Simulation summary

We ran DFT-r2SCAN on Sn2SSe3 in #5 and found that its average distance from the Sn site to its 4 nearest neighbors is 2.514 Å.
When GeSnO4 in #9 is calculated with DFT-r2SCAN, the average distance from the Sn site to its 4 nearest neighbors is 1.941 Å.
We ran r2SCAN+D3(BJ) on SnTa2S4Se2 in #12 and found that its average distance from the Sn site to its 4 nearest neighbors is 2.778 Å.